Computed values

- hydroxylated (101) surface of α-cristobalite SiO₂, 4.9 OH nm⁻², all single silanols, reaction O-H* + VCl4 → O-VCl3* + HCl (first ligand exchange), 1.63 nm² cell: RPBE//r²SCAN+rVV10 (remark: not checked against measurements) adsorption energy before reaction (negative if bound) 0.24 eV, reaction energy from separated reactants to separated products 0.32 eV, ΔE_rxn from the separated reactants to the separated products, at the most favourable site found 0.50 eV, pre-desorption reaction energy, from separated reactants to adsorbed products 0.57 eV, desorption energy E_des (gaseous product) -0.24 eV
- TiSi₂O₆ glass, one CO molecule: rev-vdW-DF2 on r²SCAN+rVV10 geometries (remark: not checked against measurements; a learned potential made the glass; in some cells counted from a lower form of the glass) energy of solution at the energetically preferred site (w.r.t. the free gas, negative means bound, median of 5 model cells) -0.33 eV
- amorphous InGaZnO_x (In/Ga/Zn molar ratio 10/1/1), In atom (bonded to 6 O; 3.36 Å from the defect) at an O vacancy holding one H (charge -1; as H on metal; the missing O was bonded to 4 In; nearest metals In at 2.0 Å, In at 2.0 Å, In at 2.5 Å, In at 2.5 Å and Zn at 3.4 Å): DFT (r2SCAN) (remark: not checked against measurements; a learned potential made the glass; it may ionize in a larger cell; metals trap two of the electrons, and in HSE06 such forms are almost never as stable as charge +1; without the cell's charged background, about 0.2 eV higher per unit of positive charge; with the core hole its sign may differ) initial-state In 1s core-level binding energy shift relative to the In average in the defect-free film 0.38 eV, initial-state contribution to the In 1s binding energy shift, referenced to the same atom with no defect present 0.00 eV
- an extra V atom in amorphous Si3N4, charge +3, mean over cells' lowest sites: DFT (r2SCAN) (remark: a learned potential made the glass; the guest binds to a flaw of the glass in some cells) Bader effective charge of V, positive for electron loss 1.71 e, net spin moment 2 μ_B
- heavily zinc-doped 3C-SiC (F-43m, doping concentration 3.0×10²¹ cm⁻³, 6.25% C-site substitution), periodic array of neutral dopants, at the undoped r2SCAN lattice: DFT (r2SCAN) (remark: not checked against measurements) mean stress-free linear lattice strain 1.520 %, linear lattice strain per unit dopant concentration 5.03 Å³, calculated energy gap change attributable purely to doping-induced lattice strain 0.030 eV
- w-aluminium nitride, substitutional Co on the Al site, charge -1, spin 3/2, about C3v symmetry, nucleus: N with 3 Al at 1.84 to 1.86 Å and 1 Co at 2.02 Å, 2.02 Å from the atom with the most spin, mean of 3 alike: r²SCAN on HSE06 geometries (remark: in a test radical the isotropic part was over 25% off the all-electron value) ¹⁴N Fermi contact hyperfine constant 4.42 MHz, axial part b of the ¹⁴N hyperfine interaction (A∥ = a_iso + 2b) 0.95 MHz
- CH₃C(O)₂CHC(C)O/Rh(100) adsorption system: rev-vdW-DF2 (remark: this method missed its lab check) formation energy taking CH₄(g), H₂O(g) and H₂(g) as reference states 5.80 eV
- zinc blende gallium monoarsenide, W in an interstitial position, charge +1, spin 1/2, about C3v symmetry, nucleus: Ga with 4 As at 2.44 to 2.48 Å, 4.68 Å from the atom with the most spin, mean of 6 alike: hybrid DFT (HSE06) (remark: the isotropic part lacks core polarization) principal value of A(⁶⁹Ga) closest to zero -12.4 MHz, intermediate-magnitude principal value of the ⁶⁹Ga hyperfine tensor -12.6 MHz, ⁶⁹Ga principal hyperfine coupling constant (largest in magnitude) -14.3 MHz